Computed values

[r2SCAN] amorphous InGaZnO4 of low density (4.75 g/cm³), O atom (bonded to 1 In and 2 Ga; 3.26 Å from the defect) at an O vacancy (charge +2; the missing O was bonded to 1 In, 1 Ga and 1 Zn; nearest metals Zn at 2.0 Å, In at 2.3 Å, Ga at 2.9 Å, Zn at 3.2 Å and Ga at 3.3 Å) (remark: not checked against measurements; a learned potential made the glass; without the cell's charged background, about 0.2 eV higher per unit of positive charge; with the core hole its sign may differ): O 1s BE shift (initial state only) vs. mean O BE of the defect-free film = 0.42 eV, O 1s binding energy shift in the initial-state approximation, relative to the same atom without the defect = 0.21 eV